{"formula": "C2H4 adsorbed on Si-terminated ZrSi2(021) (axes c < a < b)", "xc": "optB88-vdW//rev-vdW-DF2", "remark": "the same calculation in rev-vdW-DF2 missed its lab check", "E_ads (negative if bound) [eV]": -1.18, "energy of formation from CH₄(g) and H₂(g) [eV]": 1.14}
{"formula": "substitutional In at a lattice site 2.2 Å below the stepped Ir(211) surface", "xc": "BEEF-vdW on rescaled rev-vdW-DF2 geometries", "remark": "the same calculation in rev-vdW-DF2 missed its lab check on pure metals", "reaction energy of In-for-Ir substitution by InH₃ gas, with 3/2 H₂(g) and solid Ir as by-products [eV]": -1.65, "segregation energy relative to the equivalent site 4.6 Å below the surface (negative if this site is favored) [eV]": -0.43}
{"formula": "gaseous GaMe2(NHMe)", "case": "name: dimethyl(methylamido)gallium", "xc": "ωB97X-D3(BJ)", "net atomic charge of gallium in the Hirshfeld scheme [e]": 0.51, "Hirshfeld charge on each CH3 ligand [e]": -0.16, "Hirshfeld charge on the methylamido ligand [e]": -0.19}
{"formula": "polar orthorhombic (Pca21) ZrO2 with Y on 12.5% of the cation sites and compensating vacancies on 3.12% of the O sites, with the dopants filling adjacent cation planes in turn, normal to the polar phase's b axis", "case": "stress-free, Zr28Y4O62 cell", "xc": "LDA", "remark": "the polar phase is strongly distorted", "a [angstrom]": 5.182, "unit-cell dimension along the b axis [angstrom]": 5.077, "lattice parameter c [angstrom]": 5.072}
{"formula": "beta-Ga2O3", "sg": "C2/m", "case": "interstitial F, charge -1, no free-carrier scattering, 1e20 defects/cm³, averaged over directions", "xc": "r2SCAN + T-matrix and Boltzmann transport", "remark": "this method missed its lab check on dopants that give free carriers; the defect's scattering is probably a little low", "phonon heat conductivity at a temperature of 200 K [W m-1 K-1]": 25.3, "phonon heat conductivity at a temperature of 400 K [W m-1 K-1]": 12.0, "phonon heat conductivity at a temperature of 600 K [W m-1 K-1]": 8.03}
{"formula": "gas-phase dissociative ionization e⁻ + Nb(NtBu)(OH) → Nb(NtBu) + OH⁺ + 2 e⁻", "xc": "r2SCAN-D4//ωB97X-D3(BJ)", "remark": "not checked against measurements; a ground state's spin is unsure", "0 K thermochemical limit for the reaction [eV]": 17.73}
{"formula": "CO on hydroxylated wz-ZnO(101̄0) (3.0 terminal OH, 3.0 bridging OH, 3.0 H₂O per nm²)", "case": "molecularly adsorbed at 0.75 per nm²", "xc": "r2SCAN+rVV10", "remark": "at best metastable, as a reacted form is lower in r2SCAN+rVV10", "shortest nonbonded distance from C of the adsorbed species to Zn of the substrate surface [angstrom]": 3.23, "largest Δd(C-O) on adsorption [angstrom]": 0.000}
{"formula": "chlorine-terminated Si(001)-2×1 surface", "case": "reaction SiH4(g) + Cl* → H* + SiH3Cl(g) (exchange with a surface group; the two bonds swap partners) at a surface Ge atom next to Si, in-plane supercell area 2.36 nm²", "xc": "RPBE//r2SCAN+rVV10", "remark": "not checked against measurements; includes a rearrangement after desorption; other bonds change too", "overall activation energy, largest rise from any state to a later one, with desorption included [eV]": 2.05}
{"formula": "amorphous InGaZnO₄ generated with a cooling rate of 270 K/ps", "case": "Zn atom (bonded to 4 O; 3.36 Å from the defect) at an O vacancy holding two H (charge 0; as two H on metals; the missing O was bonded to 1 In, 1 Ga and 2 Zn; nearest metals Ga at 1.9 Å, Zn at 2.1 Å, Zn at 3.1 Å, In at 3.3 Å and In at 3.4 Å)", "xc": "HSE06 on r2SCAN geometries", "remark": "such values missed their lab check; a learned potential made the glass; includes a lasting rearrangement of the glass", "electric quadrupole interaction constant C_Q(⁶⁷Zn) [MHz]": 25.3}
{"formula": "amorphous Si₃N₄ with one added Ni atom", "case": "midgap Fermi level", "xc": "r2SCAN", "remark": "not checked against measurements; a learned potential made the glass; the guest binds to a flaw of the glass in some cells", "minimum-energy charge state q [e]": 0.00}
{"formula": "the reaction Al(CH3)3Br* → Al(CH3)2Br* + CH3* on W(110)", "xc": "rev-vdW-DF2", "remark": "this method missed its lab check; a bond is so stretched that an adsorbate may be little more than its pieces; a reactant or product has no intact minimum", "forward activation barrier from the adsorbed reactant [eV]": 0.03}
{"formula": "an isolated pair of neutral Ne and Al atoms", "case": "lowest electronic state found, relative to the separate atoms", "xc": "scalar-relativistic PBE0", "remark": "not checked against measurements", "interatomic potential at 0.4 Å [eV]": 633.1, "interatomic potential at 0.45 Å [eV]": 465.3, "interatomic potential at 0.5 Å [eV]": 353.7, "interatomic potential at 0.6 Å [eV]": 225.2, "interatomic potential at 0.7 Å [eV]": 148.6, "interatomic potential at 0.8 Å [eV]": 88.05}
{"formula": "a bilayer of α-In2Se3 (fourfold side up) on α-In2Se3 (fourfold side down) with its upper layer shifted 1/6 of the cell's long diagonal from AbBcA AcBbA stacking", "case": "at +4% biaxial strain, sites lettered from the bottom, anions in capitals, AbBcA BaCcB is at 1/3", "xc": "r2SCAN+rVV10", "remark": "not checked against measurements", "total energy relative to the AbBcA BaCcB stacking [meV per unit cell]": 75.99, "interlayer spacing d (between the facing atomic planes) [angstrom]": 3.325, "out-of-plane potential difference (top minus bottom, in vacuum) [mV]": 24.3}
{"formula": "amorphous 5:1:3 indium-gallium-zinc oxide", "case": "14 O atoms (those within 4 Å of the defect) at an O vacancy (charge 0; the missing O was bonded to 1 Ga and 2 Zn; nearest metals Ga at 1.6 Å, Zn at 1.7 Å, Zn at 1.8 Å, In at 3.0 Å and Ga at 3.4 Å)", "xc": "r2SCAN", "remark": "not checked against measurements; a learned potential made the glass", "initial-state ⟨E_B(defect) − E_B(no defect)⟩ for the O 1s level of the same atoms [eV]": -0.04}
{"formula": "amorphous SiO2 with 4.1 OH per nm²", "case": "etch step (*O)2SiF2 + HF(g) + H2O(g) → (*O)SiF3 + *OH + H2O(g) (HF breaking the Si-O back bond, with H2O as the proton's relay; once the site has reacted with 1 HF), at a site where one Si atom starts bonded to F at 1.57, F at 1.58, O at 1.59, O at 1.61 Å, 1.45 nm² cell", "xc": "r2SCAN+rVV10", "remark": "this method missed its lab check on barriers; one patch of a glass that a learned potential made; one site of one small amorphous model; the surface is metastable, as it has a lower form", "activation energy E_a, referenced to the adsorbed state [eV]": 0.49, "relative energy of the transition state, with the separated reactants as zero [eV]": -0.93, "reverse activation barrier relative to the adsorbed products [eV]": 0.27, "overall energy barrier, desorption included (largest energy rise from any state to any later state) [eV]": 0.76}
{"formula": "cubic yttria", "case": "Ni-on-Y substitution, ground-state configuration in each charge state", "xc": "DD-r2SCAN", "remark": "the supercell may bias an open shell's anisotropy; not checked against measurements", "lowest principal elastic dipole moment at charge -1 and E_F = E_v (positive sign: defect expands the lattice) [eV]": -8.5, "second-largest principal value of the elastic dipole tensor P_ij at q = -1 with the Fermi level at the valence band edge (positive sign for expansion) [eV]": -8.5, "elastic dipole tensor, max. principal value (q = -1, E_F at VBM, > 0 for expansion) [eV]": -4.0}
{"formula": "cubic rhodium metal", "sg": "Fm3̄m", "case": "step-edge kink (close-packed B step with triangular microfacets) on the (111) facet, kinked (13 15 7) surface without reconstruction, kink separation 9.3 Å, terraces of width 7.7 Å, 10-coordinate rhodium atom counting bonds up to 3.20 Å", "xc": "PBEsol", "displacement u_⊥ from the bulk lattice site (normal to the vicinal plane, positive outwards) [angstrom]": 0.02, "average bond length change relative to bulk [%]": -0.1, "centre of the occupied d band (ε_d − E_F) [eV]": -2.73}
{"formula": "aqueous-phase hydrolysis of the Ge-Si linkage by water in the Ge(GeH₃)₂(OH)-SiH₃ cluster representing SiGe", "case": "in neat water with 3 additional explicit waters, direct route without adduct formation", "xc": "PBE0-D3(BJ)/SMD//B3LYP-D4", "remark": "this method missed its lab check", "ΔG_RC relative to isolated reactants (T = 25 °C) [kJ/mol]": 10.5, "Gibbs free energy of the transition state (Ge–O formation, Ge–Si cleavage and H transfer) relative to the separated reactants at 25 °C [kJ/mol]": 162.0, "ΔG_PC relative to isolated reactants (T = 25 °C) [kJ/mol]": 13.0}
{"formula": "amorphous Ga-Zn mixed oxide with a molar Ga-to-Zn ratio of 1:2", "case": "O atom (bonded to 2 Ga and 1 Zn; to 2 Ga and 2 Zn without the defect; 2.34 Å from the defect) at an O vacancy holding two H (charge 0; as two H on metals; the missing O was bonded to 1 Ga and 3 Zn; nearest metals Zn at 1.6 Å, Ga at 1.9 Å, Zn at 1.9 Å, Zn at 3.0 Å and Zn at 3.2 Å)", "xc": "r2SCAN", "remark": "such values missed their lab check; a learned potential made the glass; the sign means little, as η is near 1", "oxygen-17 quadrupolar coupling C_Q [MHz]": 5.16, "η (EFG)": 0.92}
{"formula": "amorphous In-Ga-Zn oxide (In:Ga:Zn = 3:1:2)", "case": "O atom (bonded to 1 In, 1 Ga and 2 Zn; 3.94 Å from the defect) at an O vacancy holding one H (charge -1; as H on metal; the missing O was bonded to 2 In, 1 Ga and 1 Zn; nearest metals Ga at 1.9 Å, Zn at 1.9 Å, In at 2.1 Å, In at 2.3 Å and In at 3.7 Å)", "xc": "HSE06 on r2SCAN geometries", "remark": "such values missed their lab check; a learned potential made the glass; metals trap two of the electrons, and in HSE06 such forms are almost never as stable as charge +1", "oxygen-17 quadrupolar coupling C_Q [MHz]": -2.98}
{"formula": "a single Mo adatom on monolayer WS2", "xc": "r2SCAN+rVV10", "remark": "this method missed its lab check on metal adatoms; functionals disagree on its spin", "E_ads (vs. isolated atom, negative = bound) [eV]": -0.809}
{"formula": "short-circuited metal-insulator-metal stack (metal: Cr(110), insulator: wurtzite GaN(0001))", "case": "8 cation planes thick, bcc Cr strained to fit the film, single domain, at the interface that the polarization points away from", "xc": "r2SCAN+rVV10", "remark": "not checked against measurements; an interface reacted", "distance between the film's outermost cation plane and the first electrode plane [angstrom]": 2.28, "first-layer buckling of the electrode [angstrom]": 0.64, "Q_Bader/A of the electrode's nearer half [e/nm²]": 8.71, "Bader atomic charge averaged over the film's outermost N atoms [e]": -1.60, "height of the film's outermost N atom relative to its last cation plane [angstrom]": 3.31}
{"formula": "4H-silicon carbide", "case": "N-on-C substitution next to a P-on-C substitution, 4H polytype, charge +1, spin 1/2, on the hexagonal site of C and the hexagonal site of C, about C1 symmetry, nucleus: P with 4 Si at 2.15 to 2.20 Å, part of the defect, 2.2 Å from the atom with the most spin", "xc": "DD-PBE0 on HSE06 geometries", "remark": "sensitive to the k-mesh", "spin-up minus spin-down electron count in the atom's Voronoi cell [electrons]": 0.015}
{"formula": "CoO⁻ + OH channel of dissociative attachment to CoO(OH) in the gas phase", "xc": "ωB97M-V//ωB97X-D3(BJ)", "remark": "not checked against measurements; a ground state's spin is unsure", "0 K thermochemical limit for the reaction [eV]": 2.29}